DFT results

Within TASK, ordered Sc₀.₄Ga₀.₆N (space group Imm2) is found to have a hole effective mass mh* harmonically averaged over directions of 0.996 m_e. Within PBEsol+DMFT, RhAsSe (space group P2₁3) is found to have a max. long-lived d moment (PM state) of 0.030 μB and a max. instantaneous d moment of 1.179 μB. Within CHGNet 0.3.0 (machine-learned potential), CrB-type YSi (under uniaxial strain of -1.5% in the [010] direction) (remark: without LO-TO splitting) is found to have a highest optical phonon frequency at Γ of 243 cm^-1. Ta₃Cr (space group P4/mmm) was studied in rSCAN (remark: doubtful: a missing or small moment may come from starting with too little spin, or none), where its V/N equals 16.4 A^3/atom.